Y3Ni4Sn4 (space group Immm) was studied in r²SCAN, where its electrons per atom (filled shells, Y 4d) equals 2.1, its band centre from the Fermi level (filled shells, Y 4d) equals -2.27 eV, its electrons per atom (filled shells, Ni 3d) equals 8.9, its band centre from the Fermi level (filled shells, Ni 3d) equals -1.67 eV, its electrons per atom (filled shells, Sn 5s) equals 1.4 and its band centre from the Fermi level (filled shells, Sn 5s) equals -7.97 eV.
Ni5HfO4(BO3)2 (space group Pnma, orthorhombic) was studied in r2SCAN+U, where its electrons per atom (filled shells, O 2p) equals 5.1 and its band centre from the valence band top (filled shells, O 2p) equals -3.63 eV.
K2Ag2PbF6 (space group C2/m, monoclinic) was studied in r²SCAN, where its electrons per atom (filled shells, Pb 6p) equals 0.7, its band centre from the valence band top (filled shells, Pb 6p) equals -3.76 eV, its electrons per atom (filled shells, F 2p) equals 5.7 and its band centre from the valence band top (filled shells, F 2p) equals -3.04 eV.
C7H6N2S2 (space group P21/c) was studied in r2SCAN+rVV10, where its electrons per atom (filled shells, S 3p) equals 4.1 and its band centre from the valence band top (filled shells, S 3p) equals -2.70 eV.
Within r²SCAN, VFe2Pt8 (space group C2/m, monoclinic) is found to have an electrons per atom (filled shells, V 3d) of 3.7, a band centre from the Fermi level (filled shells, V 3d) of -2.23 eV, an electrons per atom (filled shells, Fe 3d) of 6.4, a band centre from the Fermi level (filled shells, Fe 3d) of -3.84 eV, an electrons per atom (filled shells, Pt 5d) of 9.0 and a band centre from the Fermi level (filled shells, Pt 5d) of -3.69 eV.
Within r2SCAN+rVV10, K4Au2BiAs (space group Amm2, orthorhombic) is found to have an electrons per atom (filled shells, Bi 6p) of 4.4, a band centre from the valence band top (filled shells, Bi 6p) of -1.33 eV, an electrons per atom (filled shells, As 4s) of 1.8, a band centre from the valence band top (filled shells, As 4s) of -9.98 eV, an electrons per atom (filled shells, As 4p) of 4.4 and a band centre from the valence band top (filled shells, As 4p) of -1.59 eV.
Within r²SCAN, LaPt4Bi (space group F-43m, cubic) is found to have an electrons per atom (filled shells, La 5d) of 2.2, a band centre from the Fermi level (filled shells, La 5d) of -3.77 eV, an electrons per atom (filled shells, La 4f) of 0.3, a band centre from the Fermi level (filled shells, La 4f) of -2.32 eV, an electrons per atom (filled shells, Pt 5d) of 8.9 and a band centre from the Fermi level (filled shells, Pt 5d) of -3.47 eV.
LaI3 (space group Cmcm, orthorhombic) was studied in r2SCAN+rVV10, where its electrons per atom (filled shells, La 5d) equals 1.8, its electrons per atom (filled shells, La 4f) equals 0.2, its band centre from the valence band top (filled shells, La 4f) equals -1.45 eV, its electrons per atom (filled shells, I 5p) equals 5.3 and its band centre from the valence band top (filled shells, I 5p) equals -1.92 eV.
Y2FeNiSi4 (space group Amm2, orthorhombic) was studied in r²SCAN, where its electrons per atom (filled shells, Si 3p) equals 2.9 and its band centre from the Fermi level (filled shells, Si 3p) equals -3.70 eV.
V4Au2CN (space group P-3m1, trigonal) was studied in r²SCAN, where its electrons per atom (filled shells, V 3d) equals 3.8, its band centre from the Fermi level (filled shells, V 3d) equals -2.52 eV, its electrons per atom (filled shells, Au 5d) equals 9.6, its band centre from the Fermi level (filled shells, Au 5d) equals -4.95 eV, its electrons per atom (filled shells, C 2p) equals 3.3 and its band centre from the Fermi level (filled shells, C 2p) equals -4.59 eV.
Within r²SCAN, Ce2W2N5H (space group Amm2, orthorhombic) is found to have an electrons per atom (filled shells, Ce 5d) of 1.4, a band centre from the Fermi level (filled shells, Ce 5d) of -4.53 eV, an electrons per atom (filled shells, Ce 4f) of 1.2, a band centre from the Fermi level (filled shells, Ce 4f) of -0.66 eV, an electrons per atom (filled shells, W 5d) of 3.8 and a band centre from the Fermi level (filled shells, W 5d) of -4.81 eV.
Within r²SCAN, Cu3PO4 (space group I-42m, tetragonal) is found to have an electrons per atom (filled shells, Cu 3d) of 9.9, a band centre from the Fermi level (filled shells, Cu 3d) of -1.02 eV, an electrons per atom (filled shells, P 3p) of 1.1, a band centre from the Fermi level (filled shells, P 3p) of -8.67 eV, an electrons per atom (filled shells, O 2p) of 5.1 and a band centre from the Fermi level (filled shells, O 2p) of -6.64 eV.
Within r2SCAN+rVV10, BaHgSbH (space group P3m1, trigonal) is found to have an electrons per atom (filled shells, Ba 5p) of 6.0, a band centre from the valence band top (filled shells, Ba 5p) of -13.56 eV, an electrons per atom (filled shells, Hg 5d) of 9.9, a band centre from the valence band top (filled shells, Hg 5d) of -7.54 eV, an electrons per atom (filled shells, Sb 5s) of 1.8 and a band centre from the valence band top (filled shells, Sb 5s) of -9.00 eV.
Within r2SCAN+rVV10, InSnBr2Cl (space group Imm2, orthorhombic) is found to have an electrons per atom (filled shells, In 5s) of 1.4, a band centre from the valence band top (filled shells, In 5s) of -4.08 eV, an electrons per atom (filled shells, In 5p) of 1.2, an electrons per atom (filled shells, Sn 5s) of 1.9, a band centre from the valence band top (filled shells, Sn 5s) of -5.82 eV and an electrons per atom (filled shells, Sn 5p) of 1.6.
CaPdIn5 (space group P4/mmm) was studied in r²SCAN, where its electrons per atom (filled shells, Pd 4d) equals 9.3, its band centre from the Fermi level (filled shells, Pd 4d) equals -3.61 eV, its electrons per atom (filled shells, In 5s) equals 1.2, its band centre from the Fermi level (filled shells, In 5s) equals -5.49 eV, its electrons per atom (filled shells, In 5p) equals 2.1 and its band centre from the Fermi level (filled shells, In 5p) equals -3.11 eV.
Cs2OsO2F4 (space group I4/mmm, tetragonal) was studied in r²SCAN, where its electrons per atom (filled shells, Cs 5p) equals 6.0, its band centre from the valence band top (filled shells, Cs 5p) equals -7.02 eV, its electrons per atom (filled shells, Os 5d) equals 5.1, its band centre from the valence band top (filled shells, Os 5d) equals -4.73 eV, its electrons per atom (filled shells, O 2p) equals 4.7 and its band centre from the valence band top (filled shells, O 2p) equals -3.44 eV.